Calculated properties

1. As2Te3 in No. 14, point defect H_i: r2SCAN+rVV10, against HSE06's band edges donor level below the CBM 0.67 eV, acceptor energy level EA measured from the top of the valence band 0.43 eV, depth ΔE of the deepest defect level from the closer of Ec and Ev 0.43 eV, defect formation energy of interstitial hydrogen in the +1 charge state for EF at the top of the valence band 1.00 eV
2. LuAG (Lu3Al5O12), point defect K_i: r2SCAN, against HSE06's band edges donor level below the CBM 0.85 eV, depth ΔE of the deepest defect level from the closer of Ec and Ev 0.85 eV
3. CuGaTe2 in Pna21, interstitial H: r2SCAN+rVV10, against HSE06's band edges donor level below the CBM 1.05 eV, acceptor energy level EA measured from the top of the valence band 0.41 eV, depth ΔE of the deepest defect level from the closer of Ec and Ev 0.41 eV, defect formation energy of interstitial hydrogen in the +1 charge state for EF at the top of the valence band 1.54 eV
4. WAsPSe2 in P3m1, interstitial H: r2SCAN+rVV10, against HSE06's band edges donor level below the CBM 0.71 eV, acceptor energy level EA measured from the top of the valence band 0.61 eV, depth ΔE of the deepest defect level from the closer of Ec and Ev 0.61 eV, defect formation energy of interstitial hydrogen in the +1 charge state for EF at the top of the valence band 1.11 eV
5. K2S in No. 38, point defect P_S: r2SCAN+rVV10, against HSE06's band edges donor level below the CBM 2.36 eV, acceptor energy level EA measured from the top of the valence band 1.81 eV, depth ΔE of the deepest defect level from the closer of Ec and Ev 1.42 eV
6. AlSbSi2As8Te6 in No. 146, point defect H_i: r2SCAN+rVV10, against HSE06's band edges donor level below the CBM 0.64 eV, acceptor energy level EA measured from the top of the valence band 0.71 eV, depth ΔE of the deepest defect level from the closer of Ec and Ev 0.64 eV, defect formation energy of interstitial hydrogen in the +1 charge state for EF at the top of the valence band 0.85 eV
7. Cs4NbAlAs4 in I222, interstitial H: r2SCAN+rVV10, against HSE06's band edges donor level below the CBM 0.59 eV, acceptor energy level EA measured from the top of the valence band 0.63 eV, depth ΔE of the deepest defect level from the closer of Ec and Ev 0.50 eV, defect formation energy of interstitial hydrogen in the +1 charge state for EF at the top of the valence band 0.97 eV
8. ZrSiO4 in I41/amd, P on Si's site: r2SCAN, against HSE06's band edges donor level below the CBM 0.98 eV, depth ΔE of the deepest defect level from the closer of Ec and Ev 0.98 eV
9. BeGeAs2 in Pna21, interstitial H: r2SCAN+rVV10, against HSE06's band edges donor level below the CBM 0.56 eV, acceptor energy level EA measured from the top of the valence band 0.53 eV, depth ΔE of the deepest defect level from the closer of Ec and Ev 0.53 eV, defect formation energy of interstitial hydrogen in the +1 charge state for EF at the top of the valence band 1.68 eV
10. Ca3Ga2As2S2 in No. 166, point defect V_S: r2SCAN, against HSE06's band edges donor level below the CBM 0.81 eV, depth ΔE of the deepest defect level from the closer of Ec and Ev 0.59 eV
11. Ga3BO6 in Pnma, interstitial H: r2SCAN, against HSE06's band edges donor level below the CBM 0.06 eV, acceptor energy level EA measured from the top of the valence band 4.86 eV, depth ΔE of the deepest defect level from the closer of Ec and Ev 0.06 eV, defect formation energy of the +1 hydrogen interstitial at the valence band edge with respect to gaseous H2 -2.56 eV
12. RhSnCl5 in No. 19, point defect In_Sn: r2SCAN+rVV10, against HSE06's band edges (remark: relaxed again to a b axis 7% shorter than its try's) donor level below the CBM 1.56 eV, acceptor energy level EA measured from the top of the valence band 1.67 eV, depth ΔE of the deepest defect level from the closer of Ec and Ev 1.56 eV, acceptor-related emission peak energy 1.48 eV, classical capture barrier 2.01 eV
13. orthorhombic CaHfO3 in Pnma, interstitial Cl: r2SCAN, against HSE06's band edges donor level below the CBM 3.89 eV, depth ΔE of the deepest defect level from the closer of Ec and Ev 2.26 eV, acceptor energy level EA measured from the top of the valence band 2.26 eV
14. high-temperature BaSiO3, point defect N_O: r2SCAN, against HSE06's band edges donor level below the CBM 5.60 eV, acceptor energy level EA measured from the top of the valence band 2.35 eV, energy depth of the deepest N-related level 2.35 eV
15. chalcopyrite BeCN2 in I-42d, interstitial Cu: r2SCAN, against HSE06's band edges donor level below the CBM 1.16 eV, acceptor energy level EA measured from the top of the valence band 4.02 eV, depth ΔE of the deepest defect level from the closer of Ec and Ev 1.48 eV
16. YBi3O6 in No. 148, point defect Pb_Bi: r2SCAN, against HSE06's band edges donor level below the CBM 2.46 eV, depth ΔE of the deepest defect level from the closer of Ec and Ev 1.04 eV, acceptor energy level EA measured from the top of the valence band 1.04 eV, classical capture barrier 0.76 eV, acceptor-related emission peak energy 1.71 eV
17. alpha-Ga2O3, point defect H_i: a hydrogen-like model (on r2SCAN's band mass) (remark: a hydrogen-like estimate) donor level below the CBM 0.02 eV, depth ΔE of the deepest defect level from the closer of Ec and Ev 0.02 eV
18. Ca12Ga11Si12AsN36 in No. 1, point defect B_Si: r2SCAN, against HSE06's band edges donor level below the CBM 2.09 eV, acceptor energy level EA measured from the top of the valence band 1.55 eV, depth ΔE of the deepest defect level from the closer of Ec and Ev 1.55 eV
19. Cu2BeGeS4 in No. 121, point defect H_i: r2SCAN+rVV10, against HSE06's band edges donor level below the CBM 0.58 eV, acceptor energy level EA measured from the top of the valence band 0.97 eV, depth ΔE of the deepest defect level from the closer of Ec and Ev 0.58 eV, defect formation energy of interstitial hydrogen in the +1 charge state for EF at the top of the valence band 1.19 eV
20. BeSiN2 in No. 33, point defect F_i: r2SCAN, against HSE06's band edges donor level below the CBM 3.56 eV, acceptor energy level EA measured from the top of the valence band 2.36 eV, depth ΔE of the deepest defect level from the closer of Ec and Ev 2.36 eV
21. CsGaTe2 in C2/c, interstitial H: r2SCAN, against HSE06's band edges donor level below the CBM 1.09 eV, acceptor energy level EA measured from the top of the valence band 1.14 eV, depth ΔE of the deepest defect level from the closer of Ec and Ev 1.09 eV, defect formation energy of interstitial hydrogen in the +1 charge state for EF at the top of the valence band 0.71 eV
22. FeGeSi30 in No. 1, point defect Mn_Fe: r2SCAN, against HSE06's band edges donor level below the CBM 0.67 eV, classical capture barrier 1.01 eV, acceptor-related emission peak energy 0.58 eV
23. B3S4Br in P3121, Be on B's site: r2SCAN+rVV10, against HSE06's band edges (remark: relaxed again to a volume 8% smaller than its try's) donor level below the CBM 2.78 eV
24. CuSiAsS in No. 31, point defect H_i: r2SCAN, against HSE06's band edges donor level below the CBM 0.83 eV, acceptor energy level EA measured from the top of the valence band 0.47 eV, depth ΔE of the deepest defect level from the closer of Ec and Ev 0.47 eV, defect formation energy of interstitial hydrogen in the +1 charge state for EF at the top of the valence band 1.35 eV
25. TaBO4 in No. 141, point defect Cu_i: r2SCAN, against HSE06's band edges donor level below the CBM 0.57 eV, depth ΔE of the deepest defect level from the closer of Ec and Ev 2.05 eV
26. GaAl3O6 in No. 4, point defect F_i: r2SCAN, against HSE06's band edges donor level below the CBM 3.33 eV, acceptor energy level EA measured from the top of the valence band 3.01 eV, depth ΔE of the deepest defect level from the closer of Ec and Ev 3.01 eV
27. CsPd2Te3 in No. 166, point defect H_i: r2SCAN, against HSE06's band edges donor level below the CBM 0.40 eV, depth ΔE of the deepest defect level from the closer of Ec and Ev 0.29 eV, defect formation energy of the +1 hydrogen interstitial at the valence band edge with respect to gaseous H2 1.19 eV
28. x-Ca2SiO4 in P21/c, N on O's site: r2SCAN, against HSE06's band edges donor level below the CBM 4.61 eV, energy depth of the deepest N-related level 3.03 eV, acceptor energy level EA measured from the top of the valence band 3.10 eV
29. α-PbO2-type SnO2, point defect Mn_Sn: r2SCAN, against HSE06's band edges donor level below the CBM 2.16 eV, energy depth of the deepest Mn-related level 0.98 eV
30. SrAl2O4 in No. 62, point defect Ag_i: r2SCAN, against HSE06's band edges donor level below the CBM 0.99 eV, acceptor energy level EA measured from the top of the valence band 5.27 eV, depth ΔE of the deepest defect level from the closer of Ec and Ev 1.01 eV
31. InAl2P3 in No. 36, vanadium at the Al position: r2SCAN, against HSE06's band edges donor level below the CBM 2.16 eV, acceptor energy level EA measured from the top of the valence band 2.04 eV, depth ΔE of the deepest defect level from the closer of Ec and Ev 0.51 eV
32. LaAsN2 in No. 14, point defect Ge_As: r2SCAN, against HSE06's band edges donor level below the CBM 1.07 eV, acceptor energy level EA measured from the top of the valence band 0.71 eV, depth ΔE of the deepest defect level from the closer of Ec and Ev 0.71 eV